Computed values

When C$_4$H$_{14}$Cl$_2$N$_2$OV [C2/c] is calculated with r2SCAN+rVV10, the Bader volume averaged over N sites is 10.0 Å³, the Bader volume averaged over H sites is 6.3 Å³, the Bader volume averaged over V sites is 8.8 Å³, the Bader volume averaged over C sites is 9.3 Å³, the Bader volume averaged over O sites is 16.2 Å³ and the Bader volume averaged over Cl sites is 30.9 Å³.
We ran r2SCAN+U on AgNi$_2$O$_4$ [R$\bar{3}$m] and found that its Bader volume averaged over Ag sites is 17.0 Å³, its Bader volume averaged over Ni sites is 7.8 Å³ and its Bader volume averaged over O sites is 10.7 Å³.
When CoAl$_2$O$_4$ spinel is calculated with r2SCAN+U, the Bader volume averaged over Co sites is 10.7 Å³, the Bader volume averaged over Al sites is 3.2 Å³ and the Bader volume averaged over O sites is 12.4 Å³.
When Sr$_5$In$_4$Bi$_5$ [P4nc] is calculated with r2SCAN+rVV10, the Bader volume averaged over Sr sites is 21.8 Å³, the Bader volume averaged over In sites is 29.3 Å³ and the Bader volume averaged over Bi sites is 47.8 Å³.
We ran DFT (r2SCAN) on YMgRh2 [P4/mmm] and found that its Bader volume averaged over Y sites is 13.5 Å³, its Bader volume averaged over Mg sites is 5.7 Å³ and its Bader volume averaged over Rh sites is 25.1 Å³.
We ran DFT (r2SCAN) on CaBe$_2$N$_2$ [I4/mcm] and found that its Bader volume averaged over Ca sites is 11.9 Å³, its Bader volume averaged over Be sites is 1.6 Å³ and its Bader volume averaged over N sites is 18.6 Å³.
We ran r2SCAN+U on C2/c clinoferrosilite (FeSiO$_3$) and found that its Bader volume averaged over Fe sites is 10.4 Å³, its Bader volume averaged over Si sites is 2.8 Å³ and its Bader volume averaged over O sites is 14.2 Å³.
We ran DFT (r2SCAN) on In$_3$ZrS$_6$ [P2$_1$/m] and found that its Bader volume averaged over In sites is 19.2 Å³, its Bader volume averaged over Zr sites is 12.9 Å³ and its Bader volume averaged over S sites is 27.3 Å³.
When CoPt(NH$_3$)$_4$(C$_2$O$_4$)$_2$·4H$_2$O [I222] is calculated with r2SCAN+U+rVV10, the Bader volume averaged over N sites is 14.8 Å³, the Bader volume averaged over H sites is 2.5 Å³, the Bader volume averaged over Co sites is 9.2 Å³, the Bader volume averaged over Pt sites is 24.4 Å³, the Bader volume averaged over C sites is 5.4 Å³ and the Bader volume averaged over O sites is 17.4 Å³.
When Ag2Ga2Bi [I4/mmm] is calculated with DFT (r2SCAN), the Bader volume averaged over Ag sites is 20.0 Å³, the Bader volume averaged over Ga sites is 17.4 Å³ and the Bader volume averaged over Bi sites is 28.3 Å³.
We ran DFT (r2SCAN) on Ca$_6$Ag$_5$Zn [Cmmm] and found that its Bader volume averaged over Ca sites is 15.2 Å³, its Bader volume averaged over Ag sites is 35.1 Å³ and its Bader volume averaged over Zn sites is 32.8 Å³.
We ran DFT (r2SCAN) on Hf$_2$NiAu$_3$ [P4mm] and found that its Bader volume averaged over Hf sites is 12.9 Å³, its Bader volume averaged over Ni sites is 14.8 Å³ and its Bader volume averaged over Au sites is 21.0 Å³.
We ran r2SCAN+U on Mg$_{14}$FeAlO$_{16}$ [Pmmm] and found that its Bader volume averaged over Mg sites is 4.5 Å³, its Bader volume averaged over Fe sites is 11.2 Å³, its Bader volume averaged over Al sites is 3.3 Å³ and its Bader volume averaged over O sites is 13.8 Å³.
We ran DFT (r2SCAN) on Sr$_2$Au$_5$Zn$_2$ [P4/mmm] and found that its Bader volume averaged over Sr sites is 17.7 Å³, its Bader volume averaged over Au sites is 25.4 Å³ and its Bader volume averaged over Zn sites is 16.0 Å³.
We ran DFT (r2SCAN) on Ca$_2$YZrAs$_4$ [P2/m] and found that its Bader volume averaged over Ca sites is 14.0 Å³, its Bader volume averaged over Y sites is 15.3 Å³, its Bader volume averaged over Zr sites is 14.8 Å³ and its Bader volume averaged over As sites is 34.3 Å³.
We ran DFT (r2SCAN) on CaRh4In6 [I-42m] and found that its Bader volume averaged over Ca sites is 15.1 Å³, its Bader volume averaged over Rh sites is 21.5 Å³ and its Bader volume averaged over In sites is 22.6 Å³.
When TlCuUTe$_3$ [Cmcm] is calculated with r2SCAN+rVV10, the Bader volume averaged over Tl sites is 30.6 Å³, the Bader volume averaged over Cu sites is 16.0 Å³, the Bader volume averaged over U sites is 22.2 Å³ and the Bader volume averaged over Te sites is 38.5 Å³.
We ran DFT (r2SCAN) on La4Ni3C5 [C2/m] and found that its Bader volume averaged over La sites is 22.3 Å³, its Bader volume averaged over Ni sites is 16.4 Å³ and its Bader volume averaged over C sites is 12.8 Å³.
When Ba$_3$AuAl$_4$ [Pmmn] is calculated with DFT (r2SCAN), the Bader volume averaged over Ba sites is 31.8 Å³, the Bader volume averaged over Au sites is 36.5 Å³ and the Bader volume averaged over Al sites is 30.8 Å³.
We ran DFT (r2SCAN) on Ruddlesden–Popper Sr$_3$Ru$_2$O$_7$ [Ccce] and found that its Bader volume averaged over Sr sites is 16.1 Å³, its Bader volume averaged over Ru sites is 10.3 Å³ and its Bader volume averaged over O sites is 12.6 Å³.
When Li$_3$Al$_3$(PO$_4$)$_3$(OH)$_2$F [P1] is calculated with DFT (r2SCAN), the Bader volume averaged over Li sites is 3.1 Å³, the Bader volume averaged over Al sites is 3.2 Å³, the Bader volume averaged over H sites is 1.7 Å³, the Bader volume averaged over P sites is 2.7 Å³, the Bader volume averaged over O sites is 14.1 Å³ and the Bader volume averaged over F sites is 12.5 Å³.
We ran DFT (r2SCAN) on K2(AsF6)F2 [C2/m] and found that its Bader volume averaged over K sites is 19.4 Å³, its Bader volume averaged over As sites is 5.0 Å³ and its Bader volume averaged over F sites is 16.2 Å³.
We ran r2SCAN+rVV10 on HfCuBi [I4/mmm] and found that its Bader volume averaged over Hf sites is 16.5 Å³, its Bader volume averaged over Cu sites is 15.1 Å³ and its Bader volume averaged over Bi sites is 35.0 Å³.
We ran DFT (r2SCAN) on Mn3Co2RhAs3 [Amm2] and found that its Bader volume averaged over Mn sites is 11.0 Å³, its Bader volume averaged over Co sites is 11.8 Å³, its Bader volume averaged over Rh sites is 16.6 Å³ and its Bader volume averaged over As sites is 17.1 Å³.